r²SCAN gives Ba2O6VY (Fm-3m) a net moment of 0.00 μB/atom.